DFT results

formula  symmetry  system  functional  result
LaPtGe2  Cmcm  (001) surface, 11.0 Å film  r²SCAN  calculated band gap 0.00 eV
Ag5Cu4  Fmmm  (010) surface, 6.1 Å film  r²SCAN  γ_surf 1.23 J/m²